Calculations on Zr2Ti3MoC6 (space group P4/mmm) with PET-MAD-S 1.6 (machine-learned potential) yield a lowest optical phonon at the zone centre (negative if imaginary) of 96.18 cm⁻¹.

With SCAN+rVV10, we obtain for PbGe8C (space group R3m) (remark: doubtful) a density of states within about 0.2 eV of the Fermi level of 0.090 states/eV per atom.

With GGA-PBEsol, we obtain for AgAu2BaZn (space group I-4m2) an elastic constant C33 of 96.45 GPa, an elastic constant C44 of 12.27 GPa, a Drude plasma energy (mean over directions) of 4.974 eV, a Drude plasma energy (in the basal plane) of 4.939 eV, a Drude plasma energy (along c) of 5.044 eV and a resistivity times mean free path, ρλ (mean over directions) of 15.02 10⁻¹⁶ Ω m².

With SevenNet-l3i5 (machine-learned potential), we obtain for Ag4InY (space group F-43m) a shear modulus (Hill average) of 14.88 GPa, a Young's modulus (Hill average) of 41.91 GPa, an elastic constant C11 of 88.97 GPa, an elastic constant C12 of 69.51 GPa, an elastic constant C44 of 19.79 GPa and a Poisson's ratio (Hill average) of 0.408.

Calculations on AsO6SrV (space group P312) with PET-OMat-S (machine-learned potential) yield a lowest optical phonon at the zone centre (negative if imaginary) of 85.25 cm⁻¹.

Calculations on CaCoSn (space group P4/nmm) with MACE-MPA-0 (machine-learned potential) yield a lowest optical phonon at the zone centre (negative if imaginary) of 75.82 cm⁻¹.

With GGA-PBEsol, we obtain for CaNa2Se4Si (space group I-42m) (remark: without LO-TO splitting) a highest zone-center phonon frequency of 396 cm-1.

With PET-OMAD-S (machine-learned potential), we obtain for AuCu2Li (space group P4/mmm) a shear modulus (Hill average) of 45.77 GPa, a Young's modulus (Hill average) of 120.8 GPa, an elastic constant C11 of 140.5 GPa, an elastic constant C12 of 94.27 GPa, an elastic constant C13 of 91.25 GPa and an elastic constant C33 of 172.5 GPa.

Calculations on CsLi2NaTe2 (space group P4mm) with TASK yield a hole mass (harmonic mean over directions) of 0.900 m_e.

With GGA-PBEsol, we obtain for BaCd2Cs2O4 (space group C2/m) a lowest optical phonon at the zone centre (negative if imaginary) of 44.08 cm⁻¹, a mean electronic relative permittivity of 4.103 and a long-wavelength refractive index (mean over directions) of 2.026.

Calculations on Fe2Zn2Ge (space group P-3m1) with PBEsol+DMFT yield a largest lasting moment of a d shell in the paramagnet of 1.378 μB, a largest instantaneous moment of a d shell of 2.069 μB and a mass enhancement of the quasiparticles of 3.589.

With PET-OMat-S (machine-learned potential), we obtain for ordered MgS0.25Te0.75 (space group Pmn21) a formation energy of -1.00 eV/atom.

With PET-OMat-S (machine-learned potential), we obtain for Th2N2Se (space group P-3m1) (-2% uniaxial strain along [1-100]) a volume of 20.2 Å³/atom.

With SevenNet-l3i5 (machine-learned potential), we obtain for KLi2NaSe2 (space group P4mm) a bulk modulus of 26 GPa.

With r²SCAN, we obtain for As2YZr (space group C2/m) a lattice constant a of 6.865 Å, a lattice constant b of 3.963 Å, a lattice constant c of 6.928 Å, a density of 6.161 g/cm³, a mean distance to the nearest neighbour of 2.786 Å and a mean distance from As to its 6 nearest neighbours of 2.813 Å.

With r2SCAN+SOC, we obtain for B2MoTi2 (space group P4/mbm) a volume of 11.5 Å³/atom.